Simulation summary

CsSrCl3(100) slab (space group P4/mbm), 7.8 Å film
functional: r2SCAN+D3(BJ)
remark: doubtful: it includes the strain energy of another functional's geometry
surface energy: 0.3 J/m²

AlB2-type NbB2, neutral H interstitial (H_i), 24-atom cell
functional: PBEsol
density of states within about 0.4 eV of the Fermi level: 0.319 states/eV per atom

Al6P5Sb(100) slab (space group C2), 17.7 Å film
functional: r2SCAN+D3(BJ)
ionization energy: 5.5 eV

Al3B5N5P3 (space group Cm)
functional: rVV10
remark: without LO-TO splitting
highest zone-center phonon: 1286 cm⁻¹

NbVSb4 (space group Cm), (010) surface, 3.6 Å film
functional: vdW-DF2
density of states within about 0.2 eV of the Fermi level: 0.764 states/eV per atom
spin polarisation near the Fermi level: 19.50 %
largest spin moment on one atom: 2.003 μB

YPd3AuB (space group P-31m), neutral Pd antisite on the Y site (PdY) (18-fold site), 36-atom cell, from the pure elements
functional: PET-MAD-S 1.6 (machine-learned potential)
formation energy: 2.8 eV

LiBaBi(100) slab (space group P4/nmm), 7.5 Å film
functional: r2SCAN
ionization energy: 3.2 eV

Mn3Ge (space group P63/mmc), Be substituting for Ge, 25% Be
functional: HSE06
density of states within about 0.4 eV of the Fermi level: 0.487 states/eV per atom
spin polarisation near the Fermi level: -49.52 %
net spin moment of the cell: 50.31 μB
largest spin moment on one atom: 4.295 μB

chalcopyrite ZnSiAs2 (space group I-42d), Nb atom occupying a Zn lattice site (NbZn), 6.25% Nb
functional: r2SCAN
net spin moment of the cell: 1 μB
largest spin moment on one atom: 0.624 μB

MgCu4P2, (001) film, about 9 Å thick (on the ordered crystal's own axes)
functional: HISS
computed band gap: 0.0 eV

Ga2TeS (space group Cm)
functional: rev-vdW-DF2
bulk modulus: 28 GPa

Zr4NbAu3 (space group P4/mmm), Pd atom occupying an Au lattice site (PdAu) (8-fold site), 1 in 12
functional: r2SCAN
substitution energy: -0.1 eV

Al2Se3 (space group I41md)
functional: r2SCAN
lattice constant a: 7.095 Å
lattice constant c: 11.07 Å

PdNiAu6(100) slab (space group I4/mmm), 6.0 Å film
functional: PBEsol
magnetic moment: 0.1 μB per atom

Ti3InAl2 (space group P4/mmm)
functional: r2SCAN
density of states within about 0.4 eV of the Fermi level: 0.767 states/eV per atom

VSnS4(110) slab (space group Imma), 9.8 Å film
functional: TM
remark: doubtful: it includes the strain energy of another functional's geometry
surface energy: 0.3 J/m²

Sc5Zn4Al(101) slab (space group P4/mmm), 13.0 Å film
functional: r2SCAN+rVV10
work function: 3.7 eV

ZrPt7Si2 (space group I4/mmm)
functional: PBEsol
density of states within about 0.2 eV of the Fermi level: 0.220 states/eV per atom
shear modulus (Hill average): 91.92 GPa
Young's modulus (Hill average): 244.5 GPa
elastic constant C11: 343.1 GPa
elastic constant C12: 215.0 GPa
elastic constant C13: 166.2 GPa

Ta2Rh3(010) slab (space group Fdd2), 6.6 Å film
functional: LDA
work function: 4.5 eV

EuHCl (space group P4/nmm)
functional: PET-OMat-S (machine-learned potential)
volume: 19 Å³ per atom

Pd3Au3Ag3In4Sn2 (space group R3)
functional: HISS
density of states within about 0.4 eV of the Fermi level: 0.257 states/eV per atom

MgLaNi2P2 (space group P-3m1), Zn atom occupying a Mg lattice site (ZnMg), 1 in 4
functional: HSE06
density of states within about 0.4 eV of the Fermi level: 0.333 states/eV per atom

ZrPd6Zn (space group P4/mmm), neutral Pd antisite on the Zn site (PdZn), 32-atom cell
functional: PBEsol
density of states within about 0.4 eV of the Fermi level: 0.700 states/eV per atom

RbInW2O8 (space group P-3m1), P atom occupying an O lattice site (PO) (1-fold site), 12.5% P
functional: WC
net spin moment of the cell: 1 μB
largest spin moment on one atom: 0.274 μB